First-principles data

| Compound | Symmetry | System | Theory | Remark | Result |
|---|---|---|---|---|---|
| V-Au compound VAu2 | Immm | - | PBEsol+DMFT | not the ground state | largest persistent d-electron local moment in the paramagnet 2.254 μ_B; instantaneous d-shell moment (maximum over sites) 2.756 μ_B |
| Fe2S3N | C2/m | C2/m order with 50% unlike pairs | PBEsol+DMFT | - | largest persistent d-electron local moment in the paramagnet 0.327 μ_B; instantaneous d-shell moment (maximum over sites) 1.608 μ_B; quasiparticle mass enhancement factor m*/m_b 1.507 |
| CaIrO3-type Fe2O3 | - | -1.2% biaxial strain in the (010) plane | PBEsol+DMFT | - | largest persistent d-electron local moment in the paramagnet 4.736 μ_B; instantaneous d-shell moment (maximum over sites) 4.760 μ_B |
| Cr7Pb | I4/mmm | - | PBEsol+DMFT | - | largest persistent d-electron local moment in the paramagnet 0.655 μ_B; instantaneous d-shell moment (maximum over sites) 2.153 μ_B; quasiparticle mass enhancement factor m*/m_b 1.505 |
| zirconium nickel germanide (ZrNiGe) | P4/nmm | at 5 GPa | PBEsol+DMFT | - | largest persistent d-electron local moment in the paramagnet 0.113 μ_B; instantaneous d-shell moment (maximum over sites) 1.003 μ_B; quasiparticle mass enhancement factor m*/m_b 1.294 |
| Ru-Co-Al compound RuCo2Al3 | P4/mmm | - | PBEsol+DMFT | - | largest persistent d-electron local moment in the paramagnet 0.122 μ_B; instantaneous d-shell moment (maximum over sites) 1.362 μ_B; quasiparticle mass enhancement factor m*/m_b 1.296 |
| tantalum niobium nitride (Ta5Nb3N6) | C2/m | - | PBEsol+DMFT | - | largest persistent d-electron local moment in the paramagnet 0.082 μ_B; instantaneous d-shell moment (maximum over sites) 1.632 μ_B; quasiparticle mass enhancement factor m*/m_b 1.032 |
| Ta-W-Ir-Co compound TaWIr3Co3 | Amm2 | - | PBEsol+DMFT | - | largest persistent d-electron local moment in the paramagnet 0.312 μ_B; instantaneous d-shell moment (maximum over sites) 1.493 μ_B; quasiparticle mass enhancement factor m*/m_b 1.466 |